DFT results

compound  symmetry  method  volume [Å³ per atom]
Ca1 Cd1 F6 Rb2  P4/mcc  r2SCAN  17